Calculated properties

Formula	Space group	Case	Method	Result
Cu3CrTe4	P-43m	-	r²SCAN	maximum magnetic moment on an individual atom 2.75 μ_B; spontaneous magnetization 0.00 T; magnitude of the spin polarisation of the Fermi-level density of states 0.00 %; magnetic energy difference ΔE = E_other − E_FM (lowest-energy other order) -67 meV per magnetic atom
MgCdSn2As4	I-4	chromium-for-tin substitution (Cr_Sn)	the study of a defect (r²SCAN+rVV10, against HSE06's band edges)	E_form (mid-gap Fermi level, growth conditions favoring the defect) 1.54 eV; mid-gap defect formation energy minimised over sites and allowed chemical potentials 1.54 eV